## Si(100)-(2×1), with one H on each dimer atom, etch step (*Si)2(*SiH)SiF + HF(g) → (*Si)(*SiH)SiF2 + *SiH (HF breaking the Si-Si back bond), 1.18 nm² cell
transition-state theory on r²SCAN+rVV10 results
remark: this method missed its lab check on barriers
log10 of the reaction rate per free site (s⁻¹) from the gas at 1 Torr and 25 °C: -15.4
log10 of the reaction rate per free site (s⁻¹) from the gas at 1 Torr and 250 °C: -7.5
log10 of the reaction rate per free site (s⁻¹) from the gas at 1 Torr and 600 °C: -3.1
base-10 logarithm of the forward rate constant in s⁻¹ at 25 °C, with the adsorbed state as the initial state: -11.7
base-10 logarithm of the forward rate constant in s⁻¹ at 250 °C, with the adsorbed state as the initial state: -1.4
base-10 logarithm of the forward rate constant in s⁻¹ at 600 °C, with the adsorbed state as the initial state: 4.1

## α-cristobalite SiO2(101) slab with a surface concentration of 4.9 F atoms per nm², ligand transfer F* + Zn(CH3)2 → CH3* + ZnF(CH3), which hands CH3 to a top Si atom (originally bonded to 3 O and 1 F), 1.63 nm² cell
transition-state theory on rev-vdW-DF2//r²SCAN+rVV10 results
remark: r2SCAN+rVV10 missed its lab check on barriers
log10 of the reaction rate per free site (s⁻¹) from the gas at 1 Torr and 150 °C: -12.0
log10 of the reaction rate per free site (s⁻¹) from the gas at 1 Torr and 250 °C: -9.5
log10 of the reaction rate per free site (s⁻¹) from the gas at 1 Torr and 350 °C: -7.8
base-10 logarithm of the forward rate constant in s⁻¹ at 150 °C, with the adsorbed state as the initial state: -3.7
base-10 logarithm of the forward rate constant in s⁻¹ at 250 °C, with the adsorbed state as the initial state: -0.8
base-10 logarithm of the forward rate constant in s⁻¹ at 350 °C, with the adsorbed state as the initial state: 1.2

## otherwise H-passivated Si(110) surface, reaction PH3(g) → PH2* + H* (dissociative adsorption; PH2 goes to the Si atom and H to the Ge atom) at two bonded surface atoms (bare Si and bare Ge), 1.25 nm² cell
transition-state theory on rev-vdW-DF2//r²SCAN+rVV10 results
remark: r2SCAN+rVV10 missed its lab check on barriers
log10 of the reaction rate per free site in s⁻¹ from the gas at 1 Torr and 400 °C: 3.4
log10 of the reaction rate per free site in s⁻¹ from the gas at 1 Torr and 600 °C: 3.1
log10 of the reaction rate per free site in s⁻¹ from the gas at 1 Torr and 800 °C: 3.0
log10 of the reaction rate per free site in s⁻¹ from the gas at 1 Torr and 1000 °C: 3.0
base-10 logarithm of the rate constant (s⁻¹) at 400 °C, with the adsorbed state as the initial state: 7.9
base-10 logarithm of the rate constant (s⁻¹) at 600 °C, with the adsorbed state as the initial state: 9.0

## Ge(100)-(2×1) passivated with one Cl per dimer atom (two per dimer), etch step (*Ge)2GeCl2 + HCl(g) → (*Ge)GeCl3 + *GeH (HCl breaking the Ge-Ge back bond; once the site has reacted with 1 HCl), 1.28 nm² cell
transition-state theory on rev-vdW-DF2//r²SCAN+rVV10 results
remark: r2SCAN+rVV10 missed its lab check on barriers; includes the strain of a crowded layer
log10 of the reaction rate per free site (s⁻¹) from the gas at 1 Torr and 25 °C: -15.9
log10 of the reaction rate per free site (s⁻¹) from the gas at 1 Torr and 250 °C: -7.9
log10 of the reaction rate per free site (s⁻¹) from the gas at 1 Torr and 600 °C: -3.5
base-10 logarithm of the forward rate constant in s⁻¹ at 25 °C, with the adsorbed state as the initial state: -9.7
base-10 logarithm of the forward rate constant in s⁻¹ at 250 °C, with the adsorbed state as the initial state: -0.8